{"compound": "bare (100)-oriented silicon surface with asymmetric dimers in a primitive (2×2) pattern", "system": "surface Si atom (bonded to 3 Si, and to C of the adsorbate; 0.2 Å below the adsorbate-free surface's top heavy atom) beside reacted AlMe2Cl (split into CH3AlCl (on Si) and CH3 (on Si)), 0.85 nm⁻² coverage", "method": "r2SCAN ΔSCF on r2SCAN+rVV10 geometries", "remark": "its lab check passed, but had no case like this; other products may be lower", "Si 2p3/2 binding energy (referenced to the vacuum level of the adsorbate-free surface, calibrated to one measured line) [eV]": 104.45, "Si 2p3/2 relative binding energy (substrate line set to zero) [eV]": 0.20, "initial-state contribution to the Si 2p3/2 core-level shift relative to the substrate peak [eV]": -0.01, "final-state contribution to the Si 2p3/2 core-level shift relative to the substrate peak [eV]": 0.21}